DFT results

AlMeCl2 adsorbed on bare cubic TaN(100), distorted, coverage 0.65 per nm², intact by vdW-DF2 (remark: the thin slab distorts; the surface is metastable, as it has a lower form) → shortest bond from adsorbate Al to surface N 1.88 Å
Al(NMe2)3 adsorbed on TiN(111), with a full layer of NH in the places of the next N, coverage 1.08 per nm², intact by vdW-DF2 (remark: an idealized termination) → shortest bond from adsorbate Al to surface N 2.03 Å